DFT results

When β-titanium (at 2 GPa) is calculated with AM05 (remark: doubtful: it includes the strain energy of another functional's geometry), the enthalpy relative to the P6/mmm structure is 118.3 meV/atom.
We ran DFT (PBEsol) on WS3 [P4/nmm] (at 4 GPa) and found that its enthalpy relative to the P6/mmm structure is -16.93 meV/atom.